{"compound": "MgZrH4", "space_group": "R-3m", "method": "r2SCAN", "cell volume per atom [Å3/atom]": 8.9}